Calculated properties

Crystal, Symmetry, System, Theory, Remark, Result
RuSi, Pm-3m, "chemical (antisite) disorder, LRO parameter 0.91, ordered = 1, random = 0", r2SCAN on PBEsol geometries, -, density of states at the Fermi level 0.19 states/(eV atom); excess energy per atom over the defect-free crystal 0.132 eV per atom
RuAl, Pm-3m, "freestanding [100]-oriented nanowire, 1.17 nm in diameter,, modeled as a periodic Al12Ru12 cell of 24 atoms", RPBE on rescaled r2SCAN geometries, functionals differ widely on its moments, density of states at the Fermi level 1.04 states/(eV atom)
MoSi2, I4/mmm, "free-standing 1.13 nm thick (110) film, 5 atomic layers, with 5.6 H atoms/nm² adsorbed in an ordered layer on the top face", DFT (r2SCAN), -, electronic density of states D(E_F) per atom of the conducting material 0.227 states/(eV atom)
Al3Zr, I4/mmm, "chemical (antisite) disorder, D0_23 structure, long-range order parameter S = 0.00 (1 = ordered, 0 = random)", DFT-PBEsol, "the lattice partly rebuilt itself on relaxing; a cell changed shape, which a film might not allow", density of states at the Fermi level 0.52 states/(eV atom); excess energy per atom over the defect-free crystal 0.292 eV per atom